Relaxed structures from a DFT study of Cu on Ga's site at the Ga core of the Lomer edge dislocation in GaAs (F-43m)

They can include metastable forms and reference structures, such as a clean host or a free molecule. Learned potentials proposed many of the starting structures, and made any amorphous part.

The defect in the dipole's cell (As280CuGa279, charge -1, net moment 1 μB), relaxed in r2SCAN:
560
Lattice="19.9079 -20.1493 -2.0116 19.9108 20.1493 1.9971 0 0 16.0337" pbc="T T T"
Ga 19.949 -18.003 -0.007
As 22.041 -16.566 -0.008
As 18.072 -16.512 -0.008
Ga 24.426 -12.282 -0.009
Ga 20.436 -12.247 -0.008
Ga 16.544 -12.138 -0.006
Ga 12.632 -11.975 -0.005
As 26.505 -10.88 -0.01
As 18.53 -10.75 -0.007
As 22.45 -10.81 -0.009
As 10.617 -10.669 -0.004
As 14.638 -10.675 -0.006
Ga 8.64 -6.668 -0.003
Ga 12.614 -6.656 -0.005
Ga 16.506 -6.543 -0.006
Ga 20.348 -6.458 -0.008
Ga 24.367 -6.463 -0.01
Ga 28.463 -6.378 -0.011
Ga 32.581 -6.381 -0.012
As 10.623 -5.356 -0.004
As 6.733 -5.218 -0.003
As 14.515 -5.201 -0.006
As 18.352 -5.008 -0.008
As 22.312 -5.024 -0.009
As 26.352 -4.974 -0.01
As 34.695 -4.977 -0.012
As 30.524 -4.855 -0.011
Ga 9.424 -1.229 -0.004
Ga 11.878 -1.201 -0.005
Ga 5.566 -0.816 -0.001
Cu 15.567 -0.803 -0.007
Ga 1.546 -0.741 0
Ga 19.637 -0.742 -0.007
Ga 23.711 -0.7 -0.009
Ga 37.326 -0.699 -0.014
Ga 27.811 -0.621 -0.01
Ga 33.234 -0.621 -0.012
As 16.14 -2.135 1.914
As 19.556 -19.405 1.997
Ga 18.29 -15.095 1.997
Ga 22.255 -15.141 1.996
As 20.326 -13.672 1.996
As 24.342 -13.736 1.995
As 16.475 -13.518 1.998
Ga 18.528 -9.353 1.997
Ga 22.448 -9.362 1.994
Ga 26.493 -9.39 1.994
Ga 10.622 -9.323 1.998
Ga 14.631 -9.325 1.997
As 8.61 -8.012 2
As 12.63 -8.007 1.996
As 16.579 -7.924 1.995
As 20.468 -7.894 1.993
As 24.459 -7.926 1.994
As 28.509 -7.875 1.994
Ga 10.634 -4.02 1.998
Ga 6.857 -3.855 2.001
Ga 14.436 -3.81 1.985
Ga 18.11 -3.603 2.017
Ga 22.114 -3.59 1.995
Ga 26.213 -3.518 1.994
Ga 34.832 -3.521 1.992
Ga 30.522 -3.361 1.993
As 8.806 -2.506 2
As 12.455 -2.502 1.994
As 5.128 -2.21 2.002
As 20.034 -2.156 1.992
As 24.052 -2.119 1.995
As 36.994 -2.119 1.991
As 28.22 -2.024 1.993
As 32.829 -2.024 1.992
Ga 8.186 1.921 2.002
Ga 13.015 1.896 1.964
Ga 17.153 2.048 1.973
Ga 4.053 2.1 2.004
Ga 21.183 2.135 1.991
Ga 25.124 2.204 1.995
Ga 35.923 2.206 1.99
Ga 28.789 2.681 1.993
Ga 32.257 2.681 1.992
As 10.589 3.119 2.006
As 14.979 3.45 1.999
As 6.234 3.468 2.002
As 19.078 3.552 1.988
As 23.061 3.63 1.995
As 26.767 3.931 1.994
As 34.28 3.932 1.992
As 30.523 4.277 1.993
Ga 8.592 7.722 2.002
Ga 12.629 7.708 1.998
Ga 16.709 7.855 1.996
Ga 20.7 7.892 1.995
Ga 24.597 8.007 1.995
Ga 28.514 8.174 1.994
As 10.614 9.241 2.001
As 14.628 9.258 1.999
As 18.687 9.331 1.998
As 22.608 9.392 1.995
As 26.504 9.471 1.995
Ga 24.651 13.589 1.995
Ga 16.766 13.677 1.999
Ga 20.778 13.673 1.997
As 18.826 15.121 1.998
As 22.791 15.113 1.996
Ga 19.95 -18.003 4.001
As 22.043 -16.566 4
As 18.073 -16.512 4.001
Ga 24.427 -12.282 3.999
Ga 20.437 -12.248 4
Ga 16.544 -12.139 4.002
Ga 12.632 -11.975 4.002
As 26.506 -10.88 3.999
As 18.53 -10.752 4
As 22.45 -10.811 3.998
As 10.617 -10.669 4.002
As 14.638 -10.675 4.001
Ga 8.64 -6.669 4.004
Ga 12.613 -6.658 3.997
Ga 16.5 -6.556 4.003
Ga 20.366 -6.476 4.002
Ga 24.371 -6.465 3.998
Ga 28.464 -6.378 3.998
Ga 32.582 -6.381 3.997
As 10.622 -5.356 4.002
As 6.732 -5.22 4.004
As 14.516 -5.203 3.988
As 18.363 -5.04 4.002
As 22.316 -5.026 3.998
As 26.354 -4.975 3.998
As 34.695 -4.977 3.996
As 30.525 -4.855 3.997
Ga 9.414 -1.229 4.004
Ga 11.85 -1.229 3.999
Ga 15.697 -0.876 3.968
Ga 5.562 -0.817 4.007
Ga 1.545 -0.742 4.008
Ga 19.683 -0.747 3.992
Ga 23.722 -0.699 3.998
Ga 37.326 -0.699 3.995
Ga 27.815 -0.621 3.998
Ga 33.233 -0.621 3.996
As 7.754 0.532 4.004
As 13.501 0.531 3.983
As 3.679 0.694 4.008
As 17.548 0.684 4.003
As 21.583 0.74 3.999
As 25.62 0.816 4
As 35.43 0.817 3.994
As 29.28 1.343 3.998
As 31.768 1.343 3.997
Ga 10.599 4.635 4.006
Ga 6.398 4.911 4.006
Ga 14.828 4.895 3.995
Ga 18.876 4.987 3.992
Ga 22.848 5.047 3.998
Ga 26.679 5.306 3.998
Ga 34.371 5.307 3.996
Ga 30.525 5.578 3.997
As 8.572 6.221 4.008
As 12.646 6.206 4.004
As 16.792 6.403 4.001
As 20.806 6.464 3.997
As 24.662 6.628 3.998
As 28.516 6.838 3.997
As 32.535 6.838 3.996
Ga 10.614 10.745 4.005
Ga 14.641 10.748 4.003
Ga 18.689 10.777 4.001
Ga 22.614 10.788 3.999
Ga 26.519 10.819 3.998
As 16.678 12.216 4.003
As 20.672 12.248 4.001
As 24.566 12.217 3.999
As 12.63 12.271 4.004
Ga 22.99 16.527 4.001
Ga 19.016 16.553 4.002
As 21.098 18.001 4.001
As 19.556 -19.405 6.005
Ga 18.29 -15.095 6.005
Ga 22.256 -15.141 6.004
As 20.327 -13.673 6.004
As 24.344 -13.738 6.002
As 16.475 -13.518 6.006
Ga 18.529 -9.358 6.005
Ga 22.452 -9.368 6.004
Ga 26.494 -9.39 6.003
Ga 10.621 -9.324 6.005
Ga 14.627 -9.329 6.006
As 8.609 -8.013 6.008
As 12.629 -8.007 6.002
As 16.578 -7.932 6.005
As 20.473 -7.903 6.004
As 24.46 -7.927 6.002
As 28.51 -7.876 6.002
Ga 10.623 -4.024 6.007
Ga 6.853 -3.859 6.009
Ga 14.397 -3.862 6.005
Ga 18.161 -3.632 6.006
Ga 22.124 -3.596 6.003
Ga 26.216 -3.519 6.002
Ga 34.832 -3.521 6
Ga 30.522 -3.362 6.001
As 8.798 -2.507 6.006
As 12.448 -2.512 6.005
As 5.126 -2.212 6.011
As 16.121 -2.217 6.01
As 20.047 -2.149 6.003
As 24.056 -2.118 6.003
As 36.994 -2.119 5.999
As 28.221 -2.024 6.002
As 32.829 -2.024 6
Ga 8.19 1.913 6.009
Ga 13.063 1.889 5.992
Ga 4.056 2.099 6.012
Ga 17.18 2.086 6.001
Ga 21.19 2.14 6.003
Ga 25.128 2.205 6.004
Ga 35.923 2.206 5.999
Ga 28.791 2.681 6.002
Ga 32.258 2.681 6.001
As 10.614 3.104 6.007
As 6.24 3.466 6.01
As 14.995 3.462 6.006
As 19.096 3.577 6.005
As 23.066 3.634 6.005
As 26.769 3.933 6.003
As 34.281 3.932 6
As 30.525 4.278 6.001
Ga 8.593 7.721 6.011
Ga 12.63 7.709 6.007
Ga 16.71 7.856 6.005
Ga 20.7 7.891 6.002
Ga 24.597 8.006 6.002
Ga 28.513 8.174 6.001
As 10.615 9.241 6.009
As 14.629 9.259 6.007
As 18.688 9.331 6.006
As 22.608 9.391 6.002
As 26.504 9.472 6.002
Ga 24.65 13.587 6.003
Ga 16.767 13.677 6.007
Ga 20.778 13.673 6.005
As 18.826 15.12 6.006
As 22.791 15.113 6.005
Ga 19.95 -18.003 8.01
As 22.043 -16.566 8.008
As 18.073 -16.512 8.009
Ga 24.429 -12.284 8.007
Ga 20.437 -12.249 8.009
Ga 16.543 -12.14 8.011
Ga 12.63 -11.976 8.012
As 26.506 -10.881 8.005
As 18.53 -10.754 8.01
As 22.452 -10.815 8.007
As 10.618 -10.666 8.012
As 14.636 -10.677 8.011
Ga 8.638 -6.671 8.014
Ga 12.602 -6.671 8.011
Ga 16.499 -6.564 8.01
Ga 20.369 -6.48 8.008
Ga 24.373 -6.467 8.007
Ga 28.465 -6.379 8.006
Ga 32.582 -6.381 8.005
As 10.619 -5.357 8.013
As 6.731 -5.221 8.014
As 14.506 -5.224 8.011
As 18.361 -5.043 8.009
As 22.317 -5.027 8.008
As 26.355 -4.975 8.006
As 34.695 -4.978 8.005
As 30.525 -4.856 8.006
Ga 9.409 -1.235 8.012
Ga 11.845 -1.242 8.013
Ga 5.561 -0.819 8.015
Ga 15.685 -0.834 8.01
Ga 1.544 -0.742 8.016
Ga 19.689 -0.749 8.01
Ga 23.724 -0.7 8.008
Ga 37.326 -0.699 8.003
Ga 27.816 -0.621 8.007
Ga 33.233 -0.621 8.005
As 7.755 0.531 8.015
As 13.49 0.527 8.011
As 3.68 0.694 8.016
As 17.556 0.691 8.01
As 21.585 0.741 8.009
As 25.621 0.816 8.008
As 35.43 0.817 8.003
As 29.281 1.343 8.006
As 31.769 1.343 8.005
Ga 10.612 4.625 8.013
Ga 6.401 4.91 8.014
Ga 14.83 4.899 8.011
Ga 18.884 5 8.01
Ga 22.851 5.05 8.009
Ga 26.681 5.307 8.007
Ga 34.372 5.307 8.004
Ga 30.526 5.579 8.005
As 8.579 6.215 8.013
As 12.649 6.207 8.012
As 16.794 6.406 8.011
As 20.812 6.472 8.01
As 24.665 6.63 8.007
As 28.517 6.84 8.006
As 32.535 6.839 8.004
Ga 10.615 10.745 8.013
Ga 14.642 10.748 8.012
Ga 18.69 10.777 8.011
Ga 22.612 10.785 8.009
Ga 26.518 10.818 8.007
As 16.679 12.216 8.012
As 20.672 12.247 8.01
As 24.564 12.215 8.007
As 12.631 12.271 8.012
Ga 22.988 16.526 8.009
Ga 19.016 16.552 8.01
As 21.097 18.001 8.009
As 19.556 -19.405 10.014
Ga 18.289 -15.095 10.014
Ga 22.255 -15.141 10.013
As 20.326 -13.673 10.013
As 24.342 -13.737 10.012
As 16.474 -13.518 10.015
Ga 18.529 -9.358 10.014
Ga 22.453 -9.368 10.011
Ga 26.495 -9.392 10.01
Ga 10.621 -9.324 10.019
Ga 14.627 -9.329 10.015
As 8.609 -8.013 10.019
As 12.629 -8.007 10.021
As 16.578 -7.932 10.016
As 20.473 -7.903 10.012
As 24.461 -7.928 10.011
As 28.51 -7.876 10.01
Ga 10.623 -4.025 10.019
Ga 6.853 -3.859 10.018
Ga 14.398 -3.863 10.017
Ga 18.161 -3.633 10.012
Ga 22.124 -3.596 10.013
Ga 26.216 -3.519 10.011
Ga 34.832 -3.521 10.009
Ga 30.522 -3.362 10.01
As 8.798 -2.507 10.018
As 12.448 -2.512 10.021
As 5.126 -2.212 10.02
As 16.121 -2.218 10.009
As 20.047 -2.15 10.016
As 24.056 -2.118 10.013
As 36.994 -2.119 10.007
As 28.221 -2.024 10.011
As 32.829 -2.024 10.009
Ga 8.19 1.913 10.02
Ga 13.064 1.888 10.031
Ga 4.056 2.099 10.021
Ga 17.18 2.085 10.019
Ga 21.19 2.14 10.015
Ga 25.128 2.205 10.013
Ga 35.923 2.206 10.007
Ga 28.791 2.681 10.011
Ga 32.258 2.681 10.009
As 10.614 3.104 10.019
As 6.24 3.467 10.019
As 14.995 3.462 10.017
As 19.096 3.577 10.016
As 23.066 3.634 10.014
As 26.769 3.933 10.011
As 34.281 3.932 10.009
As 30.525 4.278 10.01
Ga 8.593 7.721 10.016
Ga 12.631 7.709 10.018
Ga 16.71 7.856 10.017
Ga 20.7 7.891 10.018
Ga 24.598 8.007 10.013
Ga 28.515 8.176 10.011
As 10.615 9.241 10.017
As 14.629 9.259 10.017
As 18.688 9.331 10.016
As 22.608 9.391 10.015
As 26.504 9.472 10.012
Ga 24.649 13.586 10.012
Ga 16.766 13.677 10.016
Ga 20.778 13.672 10.014
As 18.826 15.12 10.015
As 22.789 15.112 10.013
Ga 19.949 -18.003 12.018
As 22.041 -16.566 12.017
As 18.072 -16.512 12.018
Ga 24.426 -12.282 12.016
Ga 20.437 -12.248 12.018
Ga 16.544 -12.139 12.019
Ga 12.632 -11.975 12.021
As 26.505 -10.88 12.015
As 18.53 -10.752 12.02
As 22.45 -10.811 12.017
As 10.617 -10.669 12.023
As 14.638 -10.675 12.021
Ga 8.641 -6.669 12.024
Ga 12.613 -6.659 12.026
Ga 16.5 -6.556 12.018
Ga 20.366 -6.477 12.015
Ga 24.372 -6.466 12.015
Ga 28.464 -6.378 12.014
Ga 32.581 -6.381 12.014
As 10.623 -5.356 12.024
As 6.734 -5.219 12.024
As 14.516 -5.204 12.034
As 18.363 -5.041 12.016
As 22.316 -5.026 12.018
As 26.354 -4.975 12.015
As 34.695 -4.977 12.013
As 30.524 -4.856 12.014
Ga 9.415 -1.229 12.021
Ga 11.851 -1.229 12.026
Ga 5.562 -0.817 12.024
Ga 1.545 -0.741 12.025
Ga 19.683 -0.747 12.027
Ga 23.722 -0.699 12.018
Ga 37.326 -0.698 12.012
Ga 27.815 -0.621 12.015
Ga 33.233 -0.621 12.013
As 7.754 0.532 12.025
As 13.502 0.53 12.04
As 3.679 0.695 12.025
As 17.548 0.683 12.017
As 21.583 0.739 12.018
As 25.62 0.816 12.017
As 35.43 0.817 12.011
As 29.28 1.343 12.015
As 31.768 1.343 12.014
Ga 10.599 4.635 12.021
Ga 6.398 4.911 12.023
Ga 14.829 4.894 12.028
Ga 18.876 4.986 12.029
Ga 22.848 5.048 12.02
Ga 26.679 5.307 12.015
Ga 34.371 5.307 12.013
Ga 30.525 5.579 12.014
As 8.572 6.221 12.019
As 12.646 6.206 12.021
As 16.792 6.402 12.022
As 20.806 6.463 12.024
As 24.662 6.628 12.017
As 28.516 6.84 12.015
As 32.534 6.838 12.014
Ga 10.614 10.744 12.021
Ga 14.642 10.748 12.022
Ga 18.689 10.777 12.02
Ga 22.614 10.788 12.018
Ga 26.519 10.819 12.017
As 16.678 12.216 12.02
As 20.672 12.248 12.019
As 24.566 12.217 12.017
As 12.63 12.271 12.021
Ga 22.988 16.526 12.018
Ga 19.016 16.553 12.019
As 21.097 18.001 12.018
Ga 15.697 -0.879 12.052
As 19.556 -19.405 14.022
Ga 18.289 -15.095 14.022
Ga 22.254 -15.141 14.021
As 20.325 -13.672 14.022
As 24.341 -13.736 14.02
As 16.474 -13.518 14.024
Ga 18.528 -9.353 14.022
Ga 22.448 -9.362 14.022
Ga 26.493 -9.39 14.019
Ga 30.521 -9.405 14.018
Ga 10.622 -9.323 14.026
Ga 14.631 -9.325 14.024
As 8.61 -8.013 14.027
As 12.63 -8.007 14.027
As 16.579 -7.924 14.025
As 20.468 -7.894 14.025
As 24.459 -7.926 14.02
As 28.509 -7.875 14.019
Ga 10.635 -4.02 14.027
Ga 6.858 -3.854 14.028
Ga 14.436 -3.811 14.035
Ga 18.109 -3.603 13.999
Ga 22.114 -3.59 14.021
Ga 26.213 -3.518 14.019
Ga 34.832 -3.521 14.017
Ga 30.521 -3.361 14.018
As 8.807 -2.505 14.025
As 12.455 -2.502 14.031
As 5.128 -2.209 14.029
As 20.034 -2.157 14.027
As 24.052 -2.119 14.021
As 36.994 -2.119 14.016
As 28.219 -2.024 14.019
As 32.829 -2.024 14.017
Ga 8.186 1.921 14.027
Ga 17.151 2.045 14.047
Ga 4.053 2.1 14.029
Ga 21.183 2.135 14.026
Ga 25.124 2.204 14.021
Ga 35.923 2.206 14.015
Ga 28.789 2.681 14.019
Ga 32.257 2.681 14.018
As 10.589 3.119 14.02
As 14.979 3.449 14.024
As 6.234 3.468 14.027
As 19.077 3.55 14.033
As 23.061 3.63 14.023
As 26.767 3.932 14.019
As 34.28 3.932 14.017
As 30.523 4.277 14.018
Ga 8.592 7.722 14.025
Ga 12.629 7.707 14.027
Ga 16.709 7.855 14.026
Ga 20.701 7.892 14.024
Ga 24.597 8.007 14.021
Ga 28.513 8.174 14.02
As 10.614 9.241 14.026
As 14.628 9.258 14.025
As 18.687 9.331 14.024
As 22.608 9.392 14.022
As 26.504 9.472 14.021
Ga 24.651 13.589 14.021
Ga 16.767 13.677 14.024
Ga 20.778 13.673 14.023
As 18.826 15.121 14.023
As 22.791 15.113 14.022
As 16.139 -2.137 14.106
Ga 13.015 1.895 14.058
As 7.761 0.533 16.032
As 13.531 0.56 16.028
As 17.46 0.601 16.029
As 3.682 0.695 16.033
As 21.562 0.728 16.025
As 25.613 0.814 16.025
As 35.431 0.817 16.02
As 29.278 1.342 16.023
As 31.768 1.343 16.022
Ga 10.596 4.633 16.03
Ga 6.396 4.912 16.032
Ga 14.828 4.887 16.028
Ga 18.878 4.988 16.027
Ga 22.848 5.048 16.026
Ga 26.679 5.306 16.024
Ga 34.371 5.307 16.021
Ga 30.525 5.578 16.023
As 8.57 6.222 16.03
As 12.645 6.203 16.029
As 16.791 6.4 16.028
As 20.807 6.465 16.027
As 24.663 6.628 16.024
As 28.516 6.838 16.023
As 32.535 6.838 16.022
Ga 14.641 10.748 16.029
Ga 18.689 10.778 16.028
Ga 22.614 10.788 16.025
Ga 26.519 10.819 16.025
As 16.678 12.216 16.028
As 20.672 12.248 16.027
As 24.566 12.217 16.025
As 12.63 12.271 16.029
Ga 22.99 16.527 16.026
Ga 19.016 16.553 16.027
As 21.098 18.001 16.026
